Simulation summary

ωB97X-D3(BJ) run on gas-phase silyl group transfer between GeCl4 and Si2Cl6 producing GeCl3SiCl3 and SiCl4 finished: distance between the Ge and Cl atoms of the reacting bond in the first reactant = 2.11 angstrom, Mayer bond order in reactant 1 of the Ge–Cl bond involved in the reaction = 1.12, atomic charge of Ge in the first reactant from Hirshfeld population analysis = 0.42 e, silicon-silicon internuclear separation in the reacting bond of the second reactant = 2.31 angstrom, Mayer bond order (MBO) of the second reactant's reacting Si–Si bond = 0.90, Hirshfeld atomic charge of Si at the reaction center in reactant 2 = 0.24 e
B3LYP-D4/C-PCM run on first transition state in the aqueous cleavage of the Ge-Cl bond of Ge(OH)3-Cl by HCl, 3 further explicit waters, etchant at 1 mol/L, its parts already together, associative path; at this point: Ge-Cl forms finished: d(Ge–Cl) for the bond to the leaving group = 2.197 angstrom, imaginary frequency magnitude = 54 cm⁻¹, germanium–chlorine separation along the forming bond = 2.754 angstrom, ∠(forming bond, bond to LG) = 178 °